Simulation summary

Compound & Functional & Contact coupling a of ¹³C at C1 [MHz] \\
\hline
negatively charged NV center with three side-site silicon atoms in diamond strained by (+2%, +2%, 0%) with carbon-13 at 0.5% and silicon-29 at 10% abundance & r²SCAN with core polarisation & 155 \\